Calculated properties

Within ωB97M-V without VV10//ωB97X-D3(BJ), gaseous SbH2(OtBu) (name: (tert-butoxo)dihydridoantimony) is found to have a dipole moment of 0.95 D.
Within ωB97X-D3(BJ), gaseous Ta(PH2)(CO)4 is found to have a dipole moment of 1.21 D.